First-principles data

crystal  case  theory  remark  log10 of the probability of reaction per impinging gas molecule at 300 °C, provided the layer does not block it
the reaction SiHCl3* → SiHCl2* + Cl* on Si-terminated tetragonal MoSi2(112) precovered with 8.1 CO per nm²  1.24 nm² cell  harmonic transition-state theory on r2SCAN+rVV10//rev-vdW-DF2  the same calculation in rev-vdW-DF2 missed its lab check on clean surfaces' barriers; the layer has a lower arrangement that the search missed; the barrier may be too high, as the path starts above the reactants' lowest state; the surface itself rearranges; counts from the reactant's rearranged layer; the top may be too high, as its layer is in a higher form than the reactant's; may include a further rebuilding of the surface; a lower path, on which other bonds change too, may exist; may be too fast, as any rise to the separated fragments isn't counted  -18.3
the reaction CH3CH(CH3)OH* → CH3CH(CH3)O* + H* on Rh(111) precovered with 2.5 Me-amd per nm²  1.57 nm² cell, Me-amd: N,N'-dimethylacetamidinate  harmonic transition-state theory on optB88-vdW//rev-vdW-DF2  the same calculation in rev-vdW-DF2 missed its lab check on clean surfaces' barriers; any barrier to entering the layer is left out; may be too fast, as any rise to the separated fragments isn't counted  -1.1
reaction SiHCl3* → SiHCl2* + Cl* on Si-terminated PtSi(011) (axes b < a < c) precovered with 6.3 Cl per nm²  1.58 nm² cell  harmonic transition-state theory on RPBE//rev-vdW-DF2  the barrier may be too high, as the path starts above the reactants' lowest state; the surface itself rearranges  -36.2
the reaction (CH3)2NNH2* → CH3N(CH2)NH2* + H* on Mo(110) precovered with 10.7 CO per nm²  1.12 nm² cell  harmonic transition-state theory on RPBE//rev-vdW-DF2  the barrier may be too high, as the path starts above the reactants' lowest state; any barrier to entering the layer is left out; may be too fast, as any rise to the separated fragments isn't counted; further bonds break past the saddle  -24.6